triclinic Sr4ZnTiOs2O12 in P-1 by DFT-r2SCAN => density 7.02 g/cm³, energy above competing phases -11 meV/atom, cohesive energy 5.66 eV/atom
Gd3O4Br in P4/mmm by r2SCAN+rVV10 => density 7.35 g/cm³, cohesive energy 6.68 eV/atom
orthorhombic CdInBr3 in Cmcm by r2SCAN+rVV10 => density 5.24 g/cm³, energy above competing phases 8 meV/atom, cohesive energy 2.60 eV/atom
cubic Gd3MgH8 in Pm-3m by DFT-r2SCAN => density 6.08 g/cm³, energy above competing phases 41 meV/atom, cohesive energy 3.30 eV/atom, states at Fermi level 0.15 per eV per atom